Formula; Symmetry; System; Functional; Remark; Result
TiW2Re; F-43m; (3 3 1) facet; r2SCAN; -; E_surf 3.5 J/m2
Rh2In3; P-3m1; -; r2SCAN; -; bulk modulus B 129 GPa
Pr7Ni3; P63mc; -; r2SCAN; -; "ρ 6.96 g/cm3; energy above the convex hull of competing phases 6 meV/atom; density of states at the Fermi level 1.00 per eV per atom"
Y5Zn2; C2/c; -; r2SCAN; -; atomic volume 28 Å^3/atom
Ca2HoTaO6; P21/c; (1 0 -1) facet; r2SCAN; with the H2O split; "H2O adsorption energy at a metal or metalloid cation site -2.09 eV; cation-site adsorption energy of CO relative to that of H2O 1.71 eV"
V4Zn5; I4/mmm; -; r2SCAN; -; "modulus of rigidity 59 GPa; elastic modulus 150 GPa"
Cu3O2; R-3m; -; r2SCAN; with most of the surface rearranged; "equilibrium crystal shape (ECS) elongation 1; equilibrium morphology flatness 1; proportion of the equilibrium particle surface occupied by the dominant facet type 64 %; mean specific surface energy of the Wulff polyhedron 0.325 J/m2; formation energy at a particle size of 5 nm -0.452 eV atom⁻¹; Wulff crystal sphericity 0.85"
LaBr2F; Pnma; -; r2SCAN; -; "ρ 4.52 g/cm3; energy above the convex hull of competing phases 72 meV/atom; E_coh 4.84 eV atom⁻¹"
MgZn4Se5; I-4; -; r2SCAN; -; net spin moment 0.0 μ_B/atom
PrNiSi2; Cmcm; -; r2SCAN; -; "ρ 6.08 g/cm3; energy above the convex hull of competing phases -33 meV/atom; density of states at the Fermi level 0.41 per eV per atom"
Mg2Cd3Se5; Cmc21; neutral cadmium vacancy, μ_Cd at the Cd-rich limit; r2SCAN+rVV10; -; formation energy 4.1 eV
Y4AlSe2; R-3m; -; r2SCAN; -; heat of formation -1.2 eV atom⁻¹
AuGeTe; Pmn21; -; r2SCAN; -; atomic volume 27 Å^3/atom
Sc4SbS2; Cmcm; -; r2SCAN+rVV10; -; computed E_gap 0.0 eV
Ni2HfSi; P63/mmc; -; r2SCAN; -; "ρ 10.00 g/cm3; E_coh 5.86 eV atom⁻¹; density of states at the Fermi level 0.65 per eV per atom"
Ti2Rh3Cu; P-3m1; -; r2SCAN; -; net spin moment 0.0 μ_B/atom